[r2SCAN meta-GGA] Ba3Pt3Ga8 (Immm): shortest Pt–Ga distance = 2.49 angstrom, shortest Ba–Pt distance = 3.15 angstrom
[r2SCAN meta-GGA] Sc2ZrAl (I4/mmm): ε2^inter(0.5 eV) = 50, ε2^inter(0.75 eV) = 43, ε2^inter(1 eV) = 34, ε2^inter(1.25 eV) = 30, ε2^inter(1.5 eV) = 28, ε2^inter(2 eV) = 21
[r2SCAN meta-GGA] As3Cu5Sr (Cmcm): DOS(EF) = 0.34 per eV per atom
[r2SCAN+rVV10] As4Ba3Sn2 (C2/c): mh* at 13° from [10−1] = 0.90 m_e, mh* at 4° from [101] = 0.98 m_e, m*h,b = 2.0 m_e